Computed values

thermal ALD of RuAl on Al/Ru-terminated RuAl(110) from RuO4, then Al(C2H5)3, doses: 10 Pa for 2 s then 100 Pa for 10 s, with 5 s purges | a mean-field microkinetic model on rev-vdW-DF2 (worse than guessing on published processes) (remark: this model missed its lab check; saturation is unsure, as dense layers rebuild the surface; no growth of RuAl, with solid Al2O3 favoured; that may be false, as this functional puts deposition too far uphill; the co-reactant alone keeps depositing its own metal) | net growth per cycle of aluminum at a deposition temperature of 300 °C: 0.00 atoms/nm² | net growth per cycle of ruthenium at a deposition temperature of 300 °C: 0.00 atoms/nm² | net growth per cycle of aluminum at a deposition temperature of 400 °C: 0.00 atoms/nm² | net growth per cycle of ruthenium at a deposition temperature of 400 °C: 0.00 atoms/nm²
thermal ALD of Ni2Al3 on Al-terminated Ni2Al3(10-11) from Ni(acac)2, then AlH3(N(CH3)3), doses: 10 Pa for 2 s then 100 Pa for 10 s, with 5 s purges, acac: acetylacetonate | a mean-field microkinetic model on optB88-vdW//rev-vdW-DF2 (worse than guessing on published processes) (remark: this model missed its lab check; the precursor already loosens a ligand as it lands; the model has no sink for the precursor's carbon, so any that stays limits growth; saturation is unsure, as dense layers rebuild the surface; the cycles deposit an excess of the co-reactant's metal, with solid Al2O3 favoured; the co-reactant alone keeps depositing its own metal) | net growth per cycle of aluminum at a deposition temperature of 200 °C: 430000 atoms/nm² | net growth per cycle of nickel at a deposition temperature of 200 °C: 0.00 atoms/nm² | net growth per cycle of aluminum at a deposition temperature of 300 °C: 4.8e+06 atoms/nm² | net growth per cycle of nickel at a deposition temperature of 300 °C: 0.00 atoms/nm²
thermal ALD of CuAl on Al/Cu-terminated η2-CuAl(001) (axes b < c < a) from Cu(hfac)(vtms), then AlI3, then H2, doses: 10 Pa for 2 s then 100 Pa for 10 s then 100 Pa for 10 s, with 5 s purges, hfac: hexafluoroacetylacetonate, vtms: vinyltrimethylsilane, SiC5H12 | a mean-field microkinetic model on rev-vdW-DF2 (worse than guessing on published processes) (remark: this model missed its lab check; the precursor already loosens a ligand as it lands; the model has no sink for the precursor's carbon, so any that stays limits growth; saturation is unsure, as dense layers rebuild the surface; no growth of CuAl, with solid Al2O3 favoured; that may be false, as this functional puts deposition too far uphill) | net growth per cycle of aluminum at a deposition temperature of 100 °C: 0.00 atoms/nm² | net growth per cycle of copper at a deposition temperature of 100 °C: 0.00 atoms/nm² | net growth per cycle of aluminum at a deposition temperature of 200 °C: -0.013 atoms/nm² | net growth per cycle of copper at a deposition temperature of 200 °C: 0.00 atoms/nm²
thermal ALD of NiAl on Al-terminated NiAl(100) from Ni(dmap)2, then Al(CH3)3, doses: 10 Pa for 2 s then 100 Pa for 10 s, with 5 s purges, dmap: 1-dimethylamino-2-propoxide | a mean-field microkinetic model on rev-vdW-DF2 (worse than guessing on published processes) (remark: this model missed its lab check; growth from the precursor alone may be false; the precursor already loosens a ligand as it lands; the model has no sink for the precursor's carbon, so any that stays limits growth; saturation is unsure, as dense layers rebuild the surface; by-products leave only because the model's crowding weakens their binding; unlimited, CVD-like growth from an endless supply of gas, off the film's composition, with solid C favoured; the cycles swing, perhaps falsely, and their mean is taken) | net growth per cycle of aluminum at a deposition temperature of 400 °C: 57 atoms/nm² | net growth per cycle of nickel at a deposition temperature of 400 °C: 7400 atoms/nm²
thermal ALD of CuAl2 on Al/Cu-terminated θ-CuAl2(101) from Cu(dmap)2, then Al(N(CH3)2)3, then H2, doses: 10 Pa for 2 s then 100 Pa for 10 s then 100 Pa for 10 s, with 5 s purges, dmap: 1-dimethylamino-2-propoxide | a mean-field microkinetic model on rev-vdW-DF2 (worse than guessing on published processes) (remark: this model missed its lab check; the precursor already loosens a ligand as it lands; the model has no sink for the precursor's carbon, so any that stays limits growth; saturation is unsure, as dense layers rebuild the surface; no growth of CuAl2, with solid C favoured; that may be false, as this functional puts deposition too far uphill; not yet steady) | net growth per cycle of aluminum at a deposition temperature of 100 °C: -0.022 atoms/nm² | net growth per cycle of copper at a deposition temperature of 100 °C: 0.032 atoms/nm²